First-principles data

DFT-HSE06 predicts that O-site C with added H close to the a-SiO2/a-InGaZnO4 interface (2.2 Å into the amorphous InGaZnO4 from interface 2) (remark: one site in one model; a metastable level; the glass itself may hold the carrier; includes a wider rearrangement of the stack; this method missed its lab check) has an E_t − E_v (+2/+1), a-InGaZnO4 of 2.13 eV.
DFT-HSE06 gives O-site C with added F close to the a-Al2O3/a-InGaZnO4 interface (2.8 Å into the amorphous InGaZnO4 from interface 1) (remark: one site in one model; one charge is only metastable; includes a wider rearrangement of the stack; an unsure charge correction; this method missed its lab check) an E_t − E_v (+5/+4), a-InGaZnO4 of 3.95 eV.